Ca2Cu3 [Immm] was studied in r2SCAN, where its bare Drude plasma energy equals 4.94 eV, its minimum Drude plasma frequency over polarization directions equals 4.02 eV, its lowest plasmon excitation energy equals 9.24 eV, its plasmonic figure of merit −ε′/ε″ at 633 nm equals 1.1, its fraction of incident sunlight absorbed by an opaque specimen equals 32 % and its light transmittance τ_v of a 10 nm layer equals 44 %.

Ga4GeSe7 [Pc] was studied in r2SCAN+rVV10 shifted to the HSE06 gap, where its refractive index at 589 nm for light polarized along b equals 2.80, its index of refraction at 5° to the a-axis for a wavelength of 589 nm equals 2.81 and its refractive index n for 589 nm light polarised almost normal to the a–b plane equals 2.93.